Calculations on the gas-phase reaction Al(CH3CH(CH2)CH3)2(Me-amd) → Al(CH3NC(CH2)NCH3)(CH3CH(CH2)CH3) + CH3CH(CH3)CH3 (Me-amd: N,N'-dimethylacetamidinate) with CCSD(T)//PBE0-D3(BJ) (remark: the same calculation in ωB97M-V missed its lab check on main-group barriers) yield an enthalpy of activation at 298 K for a single step of 249.9 kJ/mol.
Calculations on the Σ21 (541)[-111] symmetric tilt grain boundary in fcc Ir with PBEsol + SOC + Landauer transport (remark: the same calculation in r2SCAN missed its lab check) yield an area-specific resistance of 0.477 fΩ m², a ⟨R⟩, average electron reflection probability of 47.8 % and a Landauer conductance per unit area of 1.004 ×10¹⁵ S/m².
With r2SCAN ΔSCF on r2SCAN+rVV10 geometries, we obtain for a C atom (bonded to 2 H, C and Ru) of intact adsorbed (2,4-dimethylpentadienyl)(ethylcyclopentadienyl)ruthenium on SiO2 (amorphous, dried, strained and exposed Si, free OH: 1.4/nm²) (θ = 0.69 nm⁻²) (remark: its lab check passed, but had no case like this; one small patch, and a learned potential made the glass; the surface is metastable, as it has a lower form) a C 1s binding energy (referenced to the vacuum level of the adsorbate-free surface, calibrated to one measured line) of 290.40 eV.
With optB88-vdW//rev-vdW-DF2, we obtain for the surface reaction CH3CO_ads → CH3C_ads + O_ads on single-crystal Mo(321) (remark: the same calculation in rev-vdW-DF2 missed its lab check) an activation energy (E_a) relative to the adsorbed reactant state of 0.22 eV.